Calculated properties

N on O's site next to N on O's site in alpha-Al2O3 (R-3c) (charge -1, spin 1/2, about C1 symmetry, nucleus: Al with 5 O at 1.87 to 2.01 Å and 1 N at 1.98 Å, 1.98 Å from the atom with the most spin) was studied in HSE, where its spin density integrated over the atom's Voronoi cell equals 0.009 electrons, its net p-electron spin within the atom's projector augmented-wave sphere equals 0.002 electrons and its Nd↑ − Nd↓ in the atom's PAW sphere equals 0.002 electrons.